Simulation summary

Compound & System & Theory & Remark & Zn 1s binding energy shift in the initial-state approximation, relative to the Zn mean in the pristine film [eV] & Initial-state Zn 1s core-level binding energy shift relative to the same atom in the defect-free structure [eV] \\
\hline
In-Zn-O in the amorphous phase (In:Zn at. ratio 1:5) & Zn atom (with a share of the trapped electrons; neighbours O at 1.98, 2.00 and 2.18 Å; nearest metal Zn at 2.46 Å; 1.67 Å from the defect) at an O vacancy (charge 0; the missing O was bonded to 4 Zn; nearest metals Zn at 1.7 Å, Zn at 1.7 Å, Zn at 1.8 Å, Zn at 2.4 Å and Zn at 3.2 Å) & r²SCAN & not checked against measurements; a learned potential made the glass; with the core hole its sign may differ & 0.91 & 0.95 \\
In-Zn-O in the amorphous phase (In:Zn at. ratio 1:2) & Zn atom (bonded to 4 O; 3.94 Å from the defect) at an O vacancy with one H 2.4 Å away (charge -1; as H on metal; the missing O was bonded to 2 In and 2 Zn; the metals nearest to the vacant site are In at 1.8 Å, Zn at 2.2 Å, In at 2.4 Å, Zn at 2.4 Å and Zn at 3.5 Å) & r²SCAN & not checked against measurements; a learned potential made the glass; it may ionize in a larger cell; metals trap two of the electrons, and in HSE06 such forms are almost never as stable as charge +1; without the cell's charged background, about 0.2 eV higher per unit of positive charge; with the core hole its sign may differ & -0.23 & 0.07 \\